Calculated properties

At the r²SCAN+rVV10 level, the (112) KTeF5 surface [Pbcm, #57] shows a surface energy γ of 0.26 J/m².
At the r2SCAN level, the (310) surface of Ti3TlC [Pm-3m] shows a surface energy γ of 2.17 J/m².
At the r2SCAN level, the (21-31) beta-V2N surface shows a surface energy γ of 2.86 J/m².
According to r2SCAN, the (100) surface of LaMg2Pd [Cmcm] has a surface energy γ of 1.01 J/m².
At the r2SCAN level, the (310) LiTi2O4 spinel surface shows a surface energy γ of 1.31 J/m².
At the r2SCAN level, the (10-10) Ti3Fe2Si3 surface [P63/mcm, #193] shows a surface energy γ of 1.94 J/m².
According to r2SCAN, the (10-13) PaPt3 surface [P63/mmc, #194] has a surface energy γ of 1.65 J/m².
At the r2SCAN level, the (001) Hf4Re3Al surface [Pmmm, #47] shows a surface energy γ of 2.26 J/m².